DFT results

GeIrSe [P2<sub>1</sub>] by r2SCAN meta-GGA -> heat of formation -0.46 eV atom⁻¹
tau7-Al<sub>3</sub>Fe<sub>2</sub>Si<sub>3</sub> by r2SCAN meta-GGA -> heat of formation -0.21 eV atom⁻¹
InAsS<sub>4</sub> [I-4] by r2SCAN meta-GGA -> heat of formation -0.32 eV atom⁻¹
HfAg<sub>6</sub>F<sub>12</sub> [R-3] by r2SCAN+rVV10 -> heat of formation -1.99 eV atom⁻¹
Cu<sub>2</sub>SiSe<sub>2</sub>S [Cmc2<sub>1</sub>] by r2SCAN meta-GGA -> heat of formation -0.40 eV atom⁻¹
Nb5Al3C [P63/mcm] by r2SCAN meta-GGA -> heat of formation -0.44 eV atom⁻¹
Ta<sub>10</sub>K<sub>9</sub>O<sub>30</sub> [P-1] by r2SCAN meta-GGA -> heat of formation -2.89 eV atom⁻¹
Sn<sub>8</sub>S<sub>7</sub>C<sub>8</sub>N<sub>8</sub>SeF<sub>8</sub> [Cm] by r2SCAN+rVV10 -> heat of formation -0.64 eV atom⁻¹
NbCoB2 [Pnma] by DFT (PBEsol) -> heat of formation -0.70 eV atom⁻¹
Mo<sub>3</sub>BaTe<sub>3</sub> [P6<sub>3</sub>/m] by r2SCAN meta-GGA -> heat of formation -0.73 eV atom⁻¹
BiNiO(AsO4) [P-1] by r2SCAN+U+rVV10 -> heat of formation -1.46 eV atom⁻¹
HgTm<sub>2</sub> [Pnma] by r2SCAN meta-GGA -> heat of formation -0.48 eV atom⁻¹